Computed values

| Compound | Case | Theory | Remark | Result |
|---|---|---|---|---|
| C + Ag system (two neutral atoms in free space) | lowest electronic state found, head-on collision, by centre-of-mass energy | scalar-relativistic Hartree-Fock | not checked against measurements | distance of closest approach at 1000 eV 0.4131 Å; distance of closest approach at 3000 eV 0.2657 Å |
| hydrogenated amorphous silicon carbonitride (SiCN:H) with 39% H (modelled as Si36N22C28H54) | reaction Si-H + HF → Si-F + H2 of one molecule with one Si-H bond, at one 1.49 Å bond picked for a low transition state, with the attacked Si bonded to 1 H, 2 N and 1 C, and the leaving H to 1 Si | transition-state theory on r²SCAN+rVV10 | not checked against measurements; the glass is a bond-switching model; other bonds change too; the highest of 2 saddles; rough, as the saddle's unstable mode wasn't resolved; no tunnelling or back reaction | log10(A/s⁻¹) at 900 °C (ZPE term included in A) 12.8 |
| amorphous 1:1:2 indium-gallium-zinc oxide | O atom (bonded to 1 In and 3 Zn; 3.83 Å from the defect) at an O vacancy (charge +2; the missing O was bonded to 1 In and 3 Zn; nearest metals Zn at 2.0 Å, Zn at 2.0 Å, Zn at 2.3 Å, In at 2.4 Å and In at 3.3 Å) | HSE06 on r²SCAN geometries | such values missed their lab check; a learned potential made the glass; includes a lasting rearrangement of the glass | C_Q(¹⁷O) 2.25 MHz |
| (001)-(2×1) surface of Si, clean away from the reaction site | reaction H* + H* → H2(g) (recombinative desorption) at neighbouring atoms of two dimers in one row (Si-H and Sn-H), 2.36 nm² cell | r²SCAN+rVV10 | - | d(H–H) at the TS (bond formed) 0.98 Å; d(Si–H) at the TS (bond cleaved) 1.82 Å; d(Sn–H) at the TS (bond cleaved) 2.06 Å; lower bound on the TS imaginary frequency 554 1/cm |
| a-CaMgSi2O6 | reaction Ca-O + H2O → Ca-OH + H-O of one molecule with one Ca-O bond, mean over 2 typical bonds | rev-vdW-DF2 on r²SCAN+rVV10 geometries | barely checked against measurements; a learned potential made the glass; probably about 0.2 eV too low, to judge by coupled cluster on molecules; the search is unsure in glasses with a metal; many such bonds gave no path; the molecule may have easier ways to react; at some sites the attacked bond doesn't fully break | relative TS energy ΔETS (w.r.t. the gas-phase reactant and guest-free glass) 1.24 eV |
| wurtzite AlN co-doped with Zn (4.17% of cation sites) and Sn (4.17% of cation sites) | stress-free, one quasi-random Al44Zn2Sn2N48 cell, single domain | DFT-LDA | the same calculation in r2SCAN+rVV10 missed its lab check | d33 6.0 pm/V; d31 -2.6 pm/V; d15 -3.5 pm/V; piezoelectric strain coefficient d33,f of a laterally clamped film, along c 4.45 pm/V |
| amorphous InGaZnO4 with a low mass density of 5.53 g cm⁻³ | Ga atom (bonded to 4 O at 1.83 to 1.98 Å), defect-free, quenched sample 6 | r²SCAN with semicore states | such values missed their lab check; a learned potential made the glass | nuclear quadrupole coupling constant C_Q of ⁷¹Ga 22.4 MHz |
| Er-doped polar orthorhombic Hf0.5Zr0.5O2 (Pca2₁) with Er on 6.25% of cation sites and charge-compensating vacancies on 1.56% of O sites | (111) film at +2% biaxial strain, one quasi-random Hf15Zr15Er2O63 cell, single domain, axis 1 the long one and 3 along the polarization as counted from fluorite | r²SCAN+rVV10 | not checked against measurements | substrate-clamped piezoelectric constant d33,f in the out-of-plane direction 0.20 pm/V |